According to DFT (PBEsol), the (100) rubidium germanium trichloride surface (space group P2_1/m) (5.5 Å thick film) has a conduction band minimum below the vacuum level of 2.47 eV.
At the DFT (PBEsol) level, Va(As)[0] (site 3 of 7) in InGaAl5As7 (space group P1) (28-atom cell, chemical potentials of the pure elements) (remark: doubtful: it includes the strain energy of another functional's geometry) shows a formation energy E_f of 2.85 eV.
At the DFT (PBEsol) level, Re2AlB2 (space group Cmmm) shows an average DOS within approximately ±0.2 eV of the Fermi level of 0.306 states/eV per atom.
According to PBEsol+D3(BJ), an ultrathin sheet of CdSnS2 (space group R3m) (number of layers: 3) (remark: doubtful) has a conduction band minimum below the vacuum level of 5.80 eV.